Computed values

Pt2NiSn [I4/mmm]; LDA; modulus of rigidity (G): 63 GPa; Young modulus: 174 GPa
monoclinic Cd2Ge2As3N [C2]; r²SCAN+rVV10; modulus of rigidity (G): 33 GPa; Young modulus: 86 GPa